Simulation summary

[PBE+D3] rhombohedral ordered In₀.₅Al₀.₅GaO₃ [R3, no. 146] (remark: doubtful: it includes the strain energy of another functional's geometry): InAl₃O₆–InGa₃O₆ mixing energy (R3 endmembers as reference) = 3.400 meV/atom